Calculated properties

Formula; Symmetry; Method; Remark; Result
sulvanite-type VCu₃Te₄; P4̄3m, #215; r2SCAN+rVV10; -; "energy release (−ΔE) on reactive uptake of O₂ 6.62 eV per molecule; gravimetric O₂ uptake in the first step 3.2 %"
AlCuTeS; I2₁2₁2₁, #24; r2SCAN+rVV10; the crystal is unstable; energy release (−ΔE) on reactive uptake of O₂ 12.29 eV per molecule